DFT results

compound & space group & method & remark & result \\
\hline
CsNaCdO2 & C2/m & LDA & - & ΔH$_f$ -1.32 eV per atom \\
CoMn$_3$Ni$_4$ & P4/mmm & MACE-MPA-0 (machine-learned potential) & not the ground state & C$_{44}$ 129.0 GPa; ν$_H$ 0.234; isotropic aggregate V$_P$ 5.501 km s⁻¹; S-wave velocity of the polycrystalline material 3.243 km s⁻¹; Debye temperature (elastic) 471.7 K \\
VMo & Pm-3m & r2SCAN & - & room-temperature resistivity 5.8 uOhm cm \\
Cd3Mg2Se5 & R3m & PBEsol & - & calculated energy gap 0.95 eV \\
YRuRh2C & P4/mmm & PBEsol & - & DOS within ~0.2 eV of E$_F$ 0.629 states/eV per atom; shear modulus (VRH average) 104.1 GPa; Young's modulus (Voigt–Reuss–Hill average) 271.1 GPa; C$_{11}$ 385.3 GPa; C$_{12}$ 138.4 GPa; C$_{13}$ 144.7 GPa \\
Sr$_2$PdPtH$_8$ & C2/m & HSE06 & without LO-TO splitting & highest phonon wavenumber at q = 0 (without LO–TO splitting) 2153 cm^-1 \\
MgCdO$_2$ & Pmmn & HSE06 & - & calculated E$_g$ (direct) 3.100 eV \\
LaFeCo2 & C2/m & HSE12 & doubtful & volume 20.5 Å3/atom \\